{"compound": "ordered Ba0.5Ca0.5Sb2", "space_group": "Pm", "system": "Bi(Sb) defect (site 4 of 4), on 1 of 16 sublattice sites", "method": "r2SCAN", "near-Fermi-level density of states (DOS, window half-width ≈ 0.4 eV) [states/eV per atom]": 0.226}
{"compound": "LaCuSbO", "space_group": "P4/nmm", "method": "PBEsol", "near-Fermi-level density of states (DOS, window half-width ≈ 0.4 eV) [states/eV per atom]": 0.331}
{"compound": "PtBi2", "space_group": "P31m", "method": "MS2", "near-Fermi-level density of states (DOS, window half-width ≈ 0.4 eV) [states/eV per atom]": 0.407}
{"compound": "HfNbC2", "space_group": "Pmmm", "system": "Y(Hf) defect, in-plane biaxial strain of +0.8%, (100) orientation (pseudocubic {110}), 1-in-8 substitution", "method": "PBE", "near-Fermi-level density of states (DOS, window half-width ≈ 0.4 eV) [states/eV per atom]": 0.284}
{"compound": "MnB2", "space_group": "P6/mmm", "method": "PBE", "near-Fermi-level density of states (DOS, window half-width ≈ 0.4 eV) [states/eV per atom]": 0.254, "largest local spin magnetic moment μ_spin [μB]": 2.236, "experimental value": "ordered moment 2.6 μB (for Mn, 77 K)"}
{"compound": "MnP-type NiSi", "space_group": "Pnma", "system": "Al(Si) defect, on 1 of 16 sublattice sites", "method": "r2SCAN", "near-Fermi-level density of states (DOS, window half-width ≈ 0.4 eV) [states/eV per atom]": 0.253}
{"compound": "LaRhGe3", "space_group": "I4mm", "method": "PBEsol", "near-Fermi-level density of states (DOS, window half-width ≈ 0.4 eV) [states/eV per atom]": 0.320}
{"compound": "MgIn2Sn", "space_group": "Cmmm", "method": "revPBE", "remark": "doubtful", "near-Fermi-level density of states (DOS, window half-width ≈ 0.4 eV) [states/eV per atom]": 0.423}
{"compound": "Sn2CGe", "space_group": "R3m", "method": "rev-vdW-DF2", "near-Fermi-level density of states (DOS, window half-width ≈ 0.4 eV) [states/eV per atom]": 0.205}
{"compound": "ordered Sn0.375Si0.125Ge0.5", "space_group": "P3m1", "system": "Ga(Si) defect, on 1 of 4 sublattice sites", "method": "PBE", "near-Fermi-level density of states (DOS, window half-width ≈ 0.4 eV) [states/eV per atom]": 0.130}
{"compound": "AgCu2Sn", "space_group": "Pmm2", "method": "LAK", "near-Fermi-level density of states (DOS, window half-width ≈ 0.4 eV) [states/eV per atom]": 0.252}
{"compound": "HfNbCN", "space_group": "R3m", "system": "O(i)⁰ defect, supercell of 28 atoms", "method": "LDA", "near-Fermi-level density of states (DOS, window half-width ≈ 0.4 eV) [states/eV per atom]": 0.302}
{"compound": "Ti5C2N3", "space_group": "R-3m", "system": "B(C) defect, x_B = 16.7%", "method": "PBEsol", "near-Fermi-level density of states (DOS, window half-width ≈ 0.4 eV) [states/eV per atom]": 0.318}
{"compound": "TaMoS4", "space_group": "P-6m2", "system": "Sb substituting for Ta, 25% Sb", "method": "PBE+D3(BJ)", "near-Fermi-level density of states (DOS, window half-width ≈ 0.4 eV) [states/eV per atom]": 0.216}
{"compound": "ZrN", "space_group": "P63/mmc", "system": "P(N) defect, x_P = 5.56%", "method": "LDA", "near-Fermi-level density of states (DOS, window half-width ≈ 0.4 eV) [states/eV per atom]": 0.278}
{"compound": "ordered Zr0.25Ti0.75Si2", "space_group": "Amm2", "system": "Vac(Si)⁰ defect (next to 2 Si, 4 Ti and 2 Zr), supercell of 36 atoms", "method": "PBEsol", "near-Fermi-level density of states (DOS, window half-width ≈ 0.4 eV) [states/eV per atom]": 0.307}
{"compound": "SrCuP", "space_group": "P63/mmc", "system": "Vac(P)⁰ defect, supercell of 24 atoms", "method": "PBE", "near-Fermi-level density of states (DOS, window half-width ≈ 0.4 eV) [states/eV per atom]": 0.261}
{"compound": "Zr4CN3", "space_group": "P4/mmm", "system": "Vac(Zr)⁰ defect (site 2 of 3), (001)-oriented, in-plane biaxial strain of +2.4%, supercell size 32 atoms", "method": "r2SCAN", "near-Fermi-level density of states (DOS, window half-width ≈ 0.4 eV) [states/eV per atom]": 0.252}
{"compound": "CoNi2S4", "space_group": "I41/amd", "system": "C(i)⁰ defect, supercell of 28 atoms", "method": "r2SCAN", "near-Fermi-level density of states (DOS, window half-width ≈ 0.4 eV) [states/eV per atom]": 0.516}
{"compound": "Li7Mg", "space_group": "P-6m2", "method": "r2SCAN", "near-Fermi-level density of states (DOS, window half-width ≈ 0.4 eV) [states/eV per atom]": 0.418}
{"compound": "Sn5Ge", "space_group": "P1", "system": "Sb(Sn) defect (site 8 of 10), on 1 of 20 sublattice sites", "method": "PBE", "near-Fermi-level density of states (DOS, window half-width ≈ 0.4 eV) [states/eV per atom]": 0.147}
{"compound": "TaSnSe4", "space_group": "P2/m", "method": "PBE+D3(BJ)", "near-Fermi-level density of states (DOS, window half-width ≈ 0.4 eV) [states/eV per atom]": 0.357}
{"compound": "ordered Ta1.5Nb1.5C2N", "space_group": "C2", "method": "BLYP", "near-Fermi-level density of states (DOS, window half-width ≈ 0.4 eV) [states/eV per atom]": 0.433}
{"compound": "HfWO4", "space_group": "P4/mmm", "system": "Hf(W)⁰ defect, supercell of 24 atoms", "method": "PBE", "remark": "doubtful", "near-Fermi-level density of states (DOS, window half-width ≈ 0.4 eV) [states/eV per atom]": 0.522}